Within LC-ωPBE-D3(BJ)/SMD//B3LYP-D4, Ti–O bond cleavage in Ti(OH)3-OTi(OH)3 (a cluster model of TiO2) by HF together with H3O⁺ in aqueous solution (3 further explicit waters, etchant at 1 mol/L, its parts already together, an alternative to the lowest path found, a path on which the metal first binds the new group) (remark: this method missed its lab check; the metal has fewer neighbors than in many solids, so may react far more easily than its film; the metal may hold too few waters; ωB97M-V's barriers on metals are below measured ones; forms with a further bridge, which can be much lower, were left out) is found to have a Gibbs energy barrier at 25 °C (largest rise from the reactants or any minimum reached first) of 51.8 kJ/mol.